Calculated properties

methylated a-SiO2 slab modeling SiOCH, bearing 2.8 Si-CH3 groups and 1.4 OH groups per nm², reaction Ru(dmbd)(CO)3 → Ru(dmbd)(CO)2* + CO (Ru(dmbd)(CO)3 = tricarbonyl(2,3-dimethylbutadiene)ruthenium) at a full inhibitor layer of (dimethylamino)trimethylsilane (bound by SiMe3(NMe2) + H* → SiC3H9* + C2H7N; 0.7 per nm²), 1.45 nm² surface unit cell, gas-phase pressure of 10 Pa; transition-state theory on rev-vdW-DF2//r2SCAN+rVV10 (remark: not checked against measurements; from a constrained structure, not a true saddle; one patch of a glass that a learned potential made; the slab may have a lower form; with estimated vibrations); Arrhenius E_a of the reaction from the adsorbed state at 250 °C: 1.87 eV; log10 of the rate constant from the adsorbed state in s⁻¹ at 250 °C: -5.0; log10 of the reaction probability at 250 °C: -20.0
bare Cu(111), reaction RuO4 → RuO3* + O* at a full inhibitor layer of methanethiol (bound by MeSH → CH3S* + ½ H2; 6.1 per nm²), less one molecule per cell,, 1.48 nm² cell, gas at 10 Pa; transition-state theory on optB88-vdW//r2SCAN+rVV10 (remark: not checked against measurements; an unconfirmed saddle; the inhibitors move aside, over an unknown barrier; with estimated vibrations); Arrhenius E_a of the reaction from the adsorbed state at 250 °C: 0.98 eV; log10 of the rate constant from the adsorbed state in s⁻¹ at 250 °C: 3.8; log10 k_r (reverse reaction, k_r in s⁻¹) at 250 °C: 12.6; log10(r_fwd / s⁻¹) per site at 250 °C, reverse reaction neglected: 3.7
clean (100)-oriented TiN surface, reaction Ru(EtCp)2 → C14H17Ru* + H* (by C-H scission, on the surface's metal atoms; Ru(EtCp)2 = bis(ethylcyclopentadienyl)ruthenium) at a full inhibitor layer of N,N-dimethylaniline (bound by PhNMe2 → C8H10N* + ½ H2; 2.2 per nm²), 1.78 nm² surface unit cell, gas-phase pressure of 10 Pa; transition-state theory on optB88-vdW//r2SCAN+rVV10 (remark: not checked against measurements; a higher saddle may lie on the way; its electronic state is in doubt; with estimated vibrations); Arrhenius E_a of the reaction from the adsorbed state at 250 °C: 3.04 eV; log10 of the rate constant from the adsorbed state in s⁻¹ at 250 °C: -15.8
clean W(110) surface, reaction [C4H10O3P]H* + Hf(NEtMe)4 → [C4H10O3P]Hf(NEtMe)3* + HNEtMe (Hf(NEtMe)4 = tetrakis(ethylmethylamido)hafnium) at a full inhibitor layer of butylphosphonic acid (bound by BuPO3H2 → PC4H10O3* + ½ H2; 5.4 per nm²), 1.48 nm² surface unit cell, gas-phase pressure of 10 Pa; transition-state theory on optB88-vdW//r2SCAN+rVV10 (remark: not checked against measurements; from a constrained structure, not a true saddle; with estimated vibrations); Arrhenius E_a of the reaction from the adsorbed state at 250 °C: 5.90 eV; log10 of the rate constant from the adsorbed state in s⁻¹ at 250 °C: -47.4; log10 of the reaction probability at 250 °C: -59.4
amorphous Si3N4 film surface with NH2 and NH site densities of 4.3 and 4.3 nm⁻², respectively, reaction N-H* + SiMe2(tBu)(NMe2) → N-SiMe2(tBu)* + HNMe2 (SiMe2(tBu)(NMe2) = (tert-butyl)(dimethylamino)dimethylsilane), 1.16 nm² surface unit cell, gas-phase pressure of 10 Pa; transition-state theory on rev-vdW-DF2//r2SCAN+rVV10 (remark: this method missed its lab check on sticking probabilities; its edge-sharing tetrahedra may be unusually reactive; one patch of a glass that a learned potential made; the slab has a lower form); Arrhenius E_a of the reaction from the adsorbed state at 250 °C: 1.52 eV; log10 of the rate constant from the adsorbed state in s⁻¹ at 250 °C: -3.5; log10 k_r (reverse reaction, k_r in s⁻¹) at 250 °C: -4.7; log10 of the reaction probability at 250 °C: -17.0
amorphous TiO2 with 4.1 OH per nm², reaction O-[C3H9Si]* + HfCl4 → O-HfCl3* + [C3H9Si]Cl at a full inhibitor layer of (dimethylamino)trimethylsilane (bound by SiMe3(NMe2) + H* → SiC3H9* + C2H7N; 3.4 per nm²), 1.46 nm² cell, gas at 10 Pa; transition-state theory on rev-vdW-DF2//r2SCAN+rVV10 (remark: not checked against measurements; from a constrained structure, not a true saddle; one patch of a glass that a learned potential made; the top may be a constrained point on the way into the layer; with estimated vibrations); Arrhenius E_a of the reaction from the adsorbed state at 250 °C: 0.63 eV; log10 of the rate constant from the adsorbed state in s⁻¹ at 250 °C: 6.0; log10 of the reaction probability at 250 °C: -7.7
a-Al2O3 with a surface OH coverage of 7.2 per nm², reaction O-H* + WCl5 → O-WCl4* + HCl at a full inhibitor layer of acetic acid (bound by AcOH + OH* → C2H3O2* + H2O; 5.4 per nm²), less one molecule per cell,, 1.11 nm² surface unit cell, gas-phase pressure of 10 Pa; transition-state theory on optB88-vdW//r2SCAN+rVV10 (remark: not checked against measurements; from a constrained structure, not a true saddle; one patch of a glass that a learned potential made; the reference layer relaxed to a lower form; the slab has a lower form; with estimated vibrations); Arrhenius E_a of the reaction from the adsorbed state at 400 °C: 3.04 eV; log10 of the rate constant from the adsorbed state in s⁻¹ at 400 °C: -8.9; log10 of the reaction probability at 400 °C: -15.6
clean Mo(110) surface, reaction Ru(tmm)(CO)3 → C7H5O3Ru* + H* (by C-H scission; Ru(tmm)(CO)3 = tricarbonyl(trimethylenemethane)ruthenium) at a full inhibitor layer of acetic acid (bound by AcOH → C2H3O* + O* + ½ H2; 3.9 per nm²), less one molecule per cell,, 1.54 nm² surface unit cell, gas-phase pressure of 10 Pa; transition-state theory on rev-vdW-DF2//r2SCAN+rVV10 (remark: not checked against measurements; with estimated vibrations); Arrhenius E_a of the reaction from the adsorbed state at 250 °C: 1.00 eV; log10 of the rate constant from the adsorbed state in s⁻¹ at 250 °C: 3.5; log10 of the reaction probability at 250 °C: -10.4
a-HfO2 with a surface OH coverage of 6.7 per nm², reaction O-H* + HfCl4 → O-HfCl3* + HCl at a full inhibitor layer of butanethiol (bound by BuSH + OH* → C4H9S* + H2O; 3.3 per nm²), 1.19 nm² surface unit cell, gas-phase pressure of 10 Pa; transition-state theory on r2SCAN+rVV10 (remark: not checked against measurements; from a constrained structure, not a true saddle; one patch of a glass that a learned potential made; with estimated vibrations); Arrhenius E_a of the reaction from the adsorbed state at 250 °C: 0.73 eV; log10(ν / s⁻¹) of the reaction out of the adsorbed state at 250 °C: 13.1; log10 of the rate constant from the adsorbed state in s⁻¹ at 250 °C: 6.0; log10 of the reaction probability at 250 °C: 0.0
bare Ru(0001), reaction Ti(NMe2)4 → C8H23N4Ti* + H* (by C-H scission; Ti(NMe2)4 = tetrakis(dimethylamido)titanium) at a full inhibitor layer of aniline (bound by aniline → C6H6N* + ½ H2; 1.9 per nm²), less one molecule per cell,, 1.57 nm² cell, gas at 10 Pa; transition-state theory on r2SCAN+rVV10 (remark: not checked against measurements; with estimated vibrations); Arrhenius E_a of the reaction from the adsorbed state at 250 °C: 0.44 eV; log10(ν / s⁻¹) of the reaction out of the adsorbed state at 250 °C: 13.1; log10 of the rate constant from the adsorbed state in s⁻¹ at 250 °C: 8.8; log10 k_r (reverse reaction, k_r in s⁻¹) at 250 °C: 3.1; log10 of the reaction probability at 250 °C: 0.0
hydroxylated m-ZrO2(-111) surface (4.5 bridging OH/nm²), reaction C6H6N* + H2O → aniline + OH* at a full inhibitor layer of aniline (bound by aniline + OH* → C6H6N* + H2O; 2.3 per nm²), 1.33 nm² surface unit cell, gas-phase pressure of 10 Pa; transition-state theory on rev-vdW-DF2//r2SCAN+rVV10 (remark: r2SCAN+rVV10 missed its lab check on layers' densities and losses); Arrhenius E_a of the reaction from the adsorbed state at 250 °C: 0.32 eV; log10 of the rate constant from the adsorbed state in s⁻¹ at 250 °C: 9.8; log10 k_r (reverse reaction, k_r in s⁻¹) at 250 °C: 8.8; Arrhenius activation energy of the gaseous product's desorption step, 250 °C: 0.95 eV; lg(k_des/s⁻¹) for gaseous product desorption, T = 250 °C: 9.3; log10 of the reaction probability at 250 °C: -0.2
a-Ta2O5 with a surface OH coverage of 4.7 per nm², reaction O-H* + MoO2(acac)2 → O-MoO2(acac)* + Hacac (MoO2(acac)2 = bis(acetylacetonato)dioxomolybdenum), 1.27 nm² surface unit cell, gas-phase pressure of 10 Pa; transition-state theory on r2SCAN+rVV10 (remark: this method missed its lab check on sticking probabilities; a higher saddle may lie on the way; a lower path may exist; one patch of a glass that a learned potential made; the slab has a lower form); Arrhenius E_a of the reaction from the adsorbed state at 250 °C: 0.15 eV; log10(ν / s⁻¹) of the reaction out of the adsorbed state at 250 °C: 12.7; log10 of the rate constant from the adsorbed state in s⁻¹ at 250 °C: 11.3; log10 k_r (reverse reaction, k_r in s⁻¹) at 250 °C: 9.4; log10 of the reaction probability at 250 °C: 0.0
Si(100)-(2×1) with two H per dimer, one on each dimer atom, reaction Si-H* + AcOH → Si-OAc* + H2 (AcOH = acetic acid), 1.18 nm² surface unit cell, gas-phase pressure of 10 Pa; transition-state theory on HSE06-D3(BJ)//r2SCAN+rVV10 (remark: r2SCAN+rVV10 missed its lab check on sticking probabilities); Arrhenius E_a of the reaction from the adsorbed state at 250 °C: 1.06 eV; log10 of the rate constant from the adsorbed state in s⁻¹ at 250 °C: 1.6; log10 k_r (reverse reaction, k_r in s⁻¹) at 250 °C: -4.6; log10 of the reaction probability at 250 °C: -11.8